Task: estimate the r2SCAN result for Ti$_3$VO$_4$ in Pm$\bar{3}$n.
Answer: formation enthalpy -2.56 eV atom⁻¹

Task: estimate the r2SCAN+rVV10 result for paraelectric antimony sulfoiodide.
Answer: formation enthalpy -0.38 eV atom⁻¹
Experimentally, SbSI (phase not stated) has a formation enthalpy of -25.4 kcal/mol (vapour pressure measurement).

Task: estimate the r2SCAN+rVV10 result for Cu(BF$_4$)F$_2$ in P2$_1$/c.
Answer: formation enthalpy -2.33 eV atom⁻¹

Q: What does r2SCAN give for AgSi2H2Br in P21/m?
A: The formation enthalpy is -0.07 eV atom⁻¹.

Task: estimate the r2SCAN result for KCa$_2$LaFe$_2$O$_6$(TeO$_3$) in P2$_1$.
Answer: formation enthalpy -2.35 eV atom⁻¹

Q: What does r2SCAN give for sodium zinc orthosilicate in Pc?
A: The formation enthalpy is -2.35 eV atom⁻¹.

Task: estimate the r2SCAN+rVV10 result for MgTaF$_7$ in Imma.
Answer: formation enthalpy -3.60 eV atom⁻¹

Q: What does r2SCAN give for Ru2Ga2Al in I4/mmm?
A: The formation enthalpy is -0.49 eV atom⁻¹.

Q: What does r2SCAN+U give for CsFeTi$_2$O$_6$ in Immm?
A: The formation enthalpy is -2.73 eV atom⁻¹.

Q: What does r2SCAN+rVV10 give for PdVTe2 in Pmna?
A: The formation enthalpy is -0.37 eV atom⁻¹.

Q: What does r2SCAN give for Sc$_3$ZrP$_4$ in C2/m?
A: The formation enthalpy is -1.67 eV atom⁻¹.

Q: What does r2SCAN+rVV10 give for La$_2$YMgO$_5$Cl in Pcca?
A: The formation enthalpy is -3.52 eV atom⁻¹.

Q: What does r2SCAN give for NaGaSi in P4/nmm?
A: The formation enthalpy is -0.07 eV atom⁻¹.

Task: estimate the HSE06+D3 result for KBi(BO$_3$)$_2$ in R$\bar{3}$.
Answer: formation enthalpy -1.88 eV atom⁻¹

Task: estimate the r2SCAN+rVV10 result for La$_2$MgPd$_2$ in P4/mbm.
Answer: formation enthalpy -0.71 eV atom⁻¹

Q: What does r2SCAN give for Lu$_2$AgGa in Fm$\bar{3}$m?
A: The formation enthalpy is -0.49 eV atom⁻¹.